CrSCl in Pmmn, no. 59, neutral S-on-Cl antisite, 24 atoms/cell by r2SCAN+rVV10 → net spin magnetic moment per cell 23 Bohr magnetons, maximum local spin moment 2.884 Bohr magnetons
Zn4B6O13 in I-43m, Cu substituting for Zn, 1 in 8 by LDA → net spin magnetic moment per cell 1 Bohr magnetons, maximum local spin moment 0.634 Bohr magnetons
Na2SnF6 in P-31m, O substituting for F, 1 in 36 by PBEsol → net spin magnetic moment per cell 1 Bohr magnetons, maximum local spin moment 0.846 Bohr magnetons
tetragonal Ru₂Ge₃, Fe-on-Ge substitution (5-fold site), 1 in every 24 substituted by r²SCAN (remark: doubtful: the moment doesn't fit the electron count, so bands are partly filled on this k-mesh) → net spin magnetic moment per cell 4.445 Bohr magnetons, maximum local spin moment 3.523 Bohr magnetons